Si₂GeO₆ in C222, no. 21
functional: r2SCAN meta-GGA
remark: doubtful: it includes the strain energy of another functional's geometry
enthalpy of mixing ΔH_mix from the P6422 end members SiO₂ and GeO₂: 3.504 meV/atom